First-principles data

Q: What does r²SCAN+rVV10 give for a (1 1 2) slab of tetragonal nickel boride Ni2B (#140) (no spin)?
A: The work function is 4.95 eV.